Ca5Au2In intermetallic [I4/mcm, #140]; DFT-r2SCAN; incompressibility: 37 GPa
cesium strontium uranium selenide (Cs2SrU3Se8) [R3m, #160]; r2SCAN+rVV10; occupied Se 4p band centre relative to the VBM: -2.43 eV